Simulation summary

Substitutional Cr on the Mn site in tetragonal MnNa2Se4Sn [No. 82] (1 in 4) was studied in PBEsol+DMFT, where its largest long-lived d-shell local moment in the paramagnetic state equals 4.805 Bohr magnetons and its maximum short-time (τ = 0) d-shell moment equals 4.825 Bohr magnetons.
Within PBEsol+DMFT, Sr2NiCuP2 [P-6m2] is found to have a largest long-lived d-shell local moment in the paramagnetic state of 0.172 Bohr magnetons, a maximum short-time (τ = 0) d-shell moment of 0.956 Bohr magnetons and a quasiparticle mass renormalisation of 1.387.
Within PBEsol+DMFT, a (100)-oriented film of MnNSiY (about 7 Å thick (on the ordered crystal's own axes), with Fe for the outermost Mn) is found to have a largest long-lived d-shell local moment in the paramagnetic state of 1.274 Bohr magnetons, a maximum short-time (τ = 0) d-shell moment of 2.258 Bohr magnetons and a quasiparticle mass renormalisation of 3.417.
hexagonal CoFe11 [No. 187] was studied in PBEsol+DMFT, where its largest long-lived d-shell local moment in the paramagnetic state equals 0.453 Bohr magnetons and its maximum short-time (τ = 0) d-shell moment equals 1.883 Bohr magnetons.
A (001)-oriented surface of orthorhombic Mn2NiPt6 [No. 69] (5.8 Å film) was studied in PBEsol+DMFT (remark: not the ground state), where its largest long-lived d-shell local moment in the paramagnetic state equals 4.082 Bohr magnetons and its maximum short-time (τ = 0) d-shell moment equals 4.170 Bohr magnetons.
Within PBEsol+DMFT, a (110)-oriented surface of cubic InPdPtSc [No. 216] (4.6 Å film) is found to have a largest long-lived d-shell local moment in the paramagnetic state of 0.000 Bohr magnetons, a maximum short-time (τ = 0) d-shell moment of 0.693 Bohr magnetons and a quasiparticle mass renormalisation of 1.004.
C substituting for N (next to 3 Nb and 3 Ta) in TaNbVN3 [P3m1] (16.7% C) was studied in PBEsol+DMFT, where its largest long-lived d-shell local moment in the paramagnetic state equals 0.090 Bohr magnetons and its maximum short-time (τ = 0) d-shell moment equals 1.688 Bohr magnetons.
Within PBEsol+DMFT, the (11-20) surface of CoPt2Cu [R3m] (4.0 Å film) is found to have a largest long-lived d-shell local moment in the paramagnetic state of 1.772 Bohr magnetons, a maximum short-time (τ = 0) d-shell moment of 1.954 Bohr magnetons and a quasiparticle mass renormalisation of 2.406.
Within PBEsol+DMFT, AlB2-type B2Ti is found to have a largest long-lived d-shell local moment in the paramagnetic state of 0.047 Bohr magnetons and a maximum short-time (τ = 0) d-shell moment of 1.551 Bohr magnetons.
orthorhombic OTi2Zn [No. 63] was studied in PBEsol+DMFT, where its largest long-lived d-shell local moment in the paramagnetic state equals 0.269 Bohr magnetons, its maximum short-time (τ = 0) d-shell moment equals 1.688 Bohr magnetons and its quasiparticle mass renormalisation equals 1.301.
tetragonal AgAu4Ni [No. 123] was studied in PBEsol+DMFT, where its largest long-lived d-shell local moment in the paramagnetic state equals 0.379 Bohr magnetons, its maximum short-time (τ = 0) d-shell moment equals 1.006 Bohr magnetons and its quasiparticle mass renormalisation equals 1.743.
Within PBEsol+DMFT, a (010)-oriented surface of orthorhombic AsPVW [No. 31] (11.4 Å film) is found to have a largest long-lived d-shell local moment in the paramagnetic state of 0.236 Bohr magnetons, a maximum short-time (τ = 0) d-shell moment of 1.893 Bohr magnetons and a quasiparticle mass renormalisation of 1.147.
A neutral missing Ta atom (site 4 of 5) in trigonal CN5Ta5V [No. 156] (48-atom cell) was studied in PBEsol+DMFT, where its largest long-lived d-shell local moment in the paramagnetic state equals 0.067 Bohr magnetons and its maximum short-time (τ = 0) d-shell moment equals 1.696 Bohr magnetons.
NaCl-type MnN was studied in PBEsol+DMFT (remark: not the ground state), where its largest long-lived d-shell local moment in the paramagnetic state equals 3.731 Bohr magnetons and its maximum short-time (τ = 0) d-shell moment equals 3.904 Bohr magnetons.
A neutral S-on-Au antisite defect in tetragonal AlAuCu2S4 [No. 121] (32-atom cell) was studied in PBEsol+DMFT, where its largest long-lived d-shell local moment in the paramagnetic state equals 0.019 Bohr magnetons and its maximum short-time (τ = 0) d-shell moment equals 0.380 Bohr magnetons.
cubic AuNi4Tb [No. 216] was studied in PBEsol+DMFT, where its largest long-lived d-shell local moment in the paramagnetic state equals 0.187 Bohr magnetons and its maximum short-time (τ = 0) d-shell moment equals 1.015 Bohr magnetons.
Au substituting for Ni (next to 12 Ni) in Fe2Ni5 [R-3m] (20% Au) was studied in PBEsol+DMFT, where its largest long-lived d-shell local moment in the paramagnetic state equals 2.204 Bohr magnetons and its maximum short-time (τ = 0) d-shell moment equals 2.569 Bohr magnetons.
monoclinic FeLaSi2 [No. 11] was studied in PBEsol+DMFT, where its largest long-lived d-shell local moment in the paramagnetic state equals 0.228 Bohr magnetons, its maximum short-time (τ = 0) d-shell moment equals 1.730 Bohr magnetons and its quasiparticle mass renormalisation equals 1.267.
cubic AlFeRuTi [No. 216] was studied in PBEsol+DMFT, where its largest long-lived d-shell local moment in the paramagnetic state equals 0.631 Bohr magnetons and its maximum short-time (τ = 0) d-shell moment equals 1.809 Bohr magnetons.
Within PBEsol+DMFT, substitutional Ni on the Co site in tetragonal Al2CoCu2 [No. 107] (1 in 5) is found to have a largest long-lived d-shell local moment in the paramagnetic state of 0.370 Bohr magnetons and a maximum short-time (τ = 0) d-shell moment of 1.371 Bohr magnetons.
Ni substituting for Si (10-fold site) in RuIr3Si2 [Pmc21] (25% Ni) was studied in PBEsol+DMFT, where its largest long-lived d-shell local moment in the paramagnetic state equals 0.201 Bohr magnetons and its maximum short-time (τ = 0) d-shell moment equals 1.540 Bohr magnetons.
Within PBEsol+DMFT, rhombohedral MoNb3TaW3 [No. 160] is found to have a largest long-lived d-shell local moment in the paramagnetic state of 0.065 Bohr magnetons and a maximum short-time (τ = 0) d-shell moment of 1.736 Bohr magnetons.
cubic Ge3Mn12Si [No. 221] was studied in PBEsol+DMFT, where its largest long-lived d-shell local moment in the paramagnetic state equals 2.959 Bohr magnetons and its maximum short-time (τ = 0) d-shell moment equals 3.248 Bohr magnetons.
Within PBEsol+DMFT, Co substituting for Rh in NaRhSe2 [R-3m] (1 in 7) is found to have a largest long-lived d-shell local moment in the paramagnetic state of 0.032 Bohr magnetons and a maximum short-time (τ = 0) d-shell moment of 1.279 Bohr magnetons.